Computed values

When Ag3Au7Al2 intermetallic [P-1, #2] is calculated with DFT (r2SCAN), the mean Bader effective charge QB of Ag is 0.18 e, the mean Bader effective charge QB of Au is -0.62 e and the mean Bader effective charge QB of Al is 1.92 e.
We ran DFT (r2SCAN) on Ti3AuZn2 [P4/mmm] and found that its mean Bader effective charge QB of Ti is 1.11 e, its mean Bader effective charge QB of Au is -1.25 e and its mean Bader effective charge QB of Zn is -1.04 e.
We ran DFT (r2SCAN) on the magnesium aluminum silicide MgAl2Si2 [P-3m1, #164] and found that its mean Bader effective charge QB of Mg is 1.62 e, its mean Bader effective charge QB of Al is 1.89 e and its mean Bader effective charge QB of Si is -2.70 e.
When C8H20N2O4 [P-1, #2] is calculated with r²SCAN+rVV10, the mean Bader effective charge QB of C is 0.49 e, the mean Bader effective charge QB of H is 0.18 e, the mean Bader effective charge QB of O is -1.27 e and the mean Bader effective charge QB of N is -1.25 e.
We ran DFT (r2SCAN) on Hf6BBi2 [P-62m, #189] and found that its mean Bader effective charge QB of Hf is 0.87 e, its mean Bader effective charge QB of B is -1.95 e and its mean Bader effective charge QB of Bi is -1.63 e.
When Rh2VAl [P4/mmm] is calculated with DFT (r2SCAN), the mean Bader effective charge QB of Rh is -1.60 e, the mean Bader effective charge QB of V is 1.14 e and the mean Bader effective charge QB of Al is 2.06 e.
When Mn5Ru3 intermetallic [Cmmm, #65] is calculated with DFT (r2SCAN), the mean Bader effective charge QB of Mn is 0.47 e and the mean Bader effective charge QB of Ru is -0.78 e.
When the indium gallium fluoride In2GaF5 [P4/mmm, #123] is calculated with DFT (r2SCAN), the mean Bader effective charge QB of In is 0.94 e, the mean Bader effective charge QB of Ga is 2.18 e and the mean Bader effective charge QB of F is -0.81 e.
We ran DFT (r2SCAN) on Gd5In3 [I4/mcm] and found that its mean Bader effective charge QB of Gd is 1.11 e and its mean Bader effective charge QB of In is -1.85 e.
When BaMg2Al2 [I4/mmm] is calculated with DFT (r2SCAN), the mean Bader effective charge QB of Ba is 1.17 e, the mean Bader effective charge QB of Mg is 1.27 e and the mean Bader effective charge QB of Al is -1.85 e.
When ScZrIn6 [P4/mmm] is calculated with DFT (r2SCAN), the mean Bader effective charge QB of Sc is 1.37 e, the mean Bader effective charge QB of Zr is 1.15 e and the mean Bader effective charge QB of In is -0.42 e.
When La8Ru2Zn intermetallic [C2/m, #12] is calculated with DFT (r2SCAN), the mean Bader effective charge QB of La is 0.52 e, the mean Bader effective charge QB of Ru is -1.73 e and the mean Bader effective charge QB of Zn is -0.70 e.
When layered perovskite Ti3La2K2O10 is calculated with DFT (r2SCAN), the mean Bader effective charge QB of K is 0.84 e, the mean Bader effective charge QB of La is 2.18 e, the mean Bader effective charge QB of Ti is 2.30 e and the mean Bader effective charge QB of O is -1.29 e.
We ran DFT (r2SCAN) on BaAg2Zn3 intermetallic [Cmcm, #63] and found that its mean Bader effective charge QB of Ba is 1.22 e, its mean Bader effective charge QB of Ag is -0.48 e and its mean Bader effective charge QB of Zn is -0.09 e.
We ran DFT (r2SCAN) on MgRuBi intermetallic [I4/mmm, #139] and found that its mean Bader effective charge QB of Mg is 1.57 e, its mean Bader effective charge QB of Ru is -1.06 e and its mean Bader effective charge QB of Bi is -0.51 e.
When the magnesium cobalt boride MgCo2B6 [Immm, #71] is calculated with DFT (r2SCAN), the mean Bader effective charge QB of Mg is 1.72 e, the mean Bader effective charge QB of Co is 0.27 e and the mean Bader effective charge QB of B is -0.37 e.
We ran DFT (r2SCAN) on the calcium iron silicide CaFeSi2 [P21/m, #11] and found that its mean Bader effective charge QB of Ca is 1.35 e, its mean Bader effective charge QB of Fe is -0.16 e and its mean Bader effective charge QB of Si is -0.59 e.
We ran DFT (r2SCAN) on the yttrium rhodium copper silicide Y2Rh5CuSi2 [P4/mbm, #127] and found that its mean Bader effective charge QB of Y is 1.72 e, its mean Bader effective charge QB of Rh is -0.92 e, its mean Bader effective charge QB of Cu is 0.02 e and its mean Bader effective charge QB of Si is 0.58 e.
When Ba4Au2Bi5 intermetallic [P2/m, #10] is calculated with r²SCAN+rVV10, the mean Bader effective charge QB of Ba is 1.29 e, the mean Bader effective charge QB of Au is -0.84 e and the mean Bader effective charge QB of Bi is -0.70 e.
When NaCs2BAs2 [C2/m, #12] is calculated with r²SCAN+rVV10, the mean Bader effective charge QB of Cs is 0.74 e, the mean Bader effective charge QB of Na is 0.81 e, the mean Bader effective charge QB of B is -0.22 e and the mean Bader effective charge QB of As is -1.03 e.
When Fe2Co4Zn2C [I4/mmm] is calculated with DFT (r2SCAN), the mean Bader effective charge QB of Fe is 0.37 e, the mean Bader effective charge QB of Co is 0.03 e, the mean Bader effective charge QB of Zn is 0.20 e and the mean Bader effective charge QB of C is -1.25 e.
When La2ScAg3 intermetallic [P4/mmm, #123] is calculated with DFT (r2SCAN), the mean Bader effective charge QB of La is 1.23 e, the mean Bader effective charge QB of Sc is 1.54 e and the mean Bader effective charge QB of Ag is -1.33 e.
We ran DFT (r2SCAN) on AlHf4GeC2 [P-6m2, #187] and found that its mean Bader effective charge QB of Hf is 1.64 e, its mean Bader effective charge QB of Al is -0.91 e, its mean Bader effective charge QB of Ge is -1.15 e and its mean Bader effective charge QB of C is -2.24 e.
When YRh2Ir3 intermetallic [P6/mmm, #191] is calculated with DFT (r2SCAN), the mean Bader effective charge QB of Y is 1.89 e, the mean Bader effective charge QB of Rh is -0.28 e and the mean Bader effective charge QB of Ir is -0.44 e.